[r2SCAN ΔSCF on r2SCAN+rVV10 geometries] α-cristobalite SiO₂(101) surface with 4.9 single silanol groups per nm², Ga atom (in C2H6GaO3; bonded to O and C, and to 2 O of the surface) of the adsorbed product of the step O-GaMe2* + O3 → O-GaMe(OOOMe)* (earlier: GaMe3 binds at O-H and loses Me as CH4), θ = 0.61 nm⁻² (remark: its lab check passed, but had no case like this; its calibration, in a metal, may not carry over; the product may have lower forms): Ga 2p3/2 binding energy (referenced to the vacuum level of the adsorbate-free surface, calibrated to one measured line) = 1123.49 eV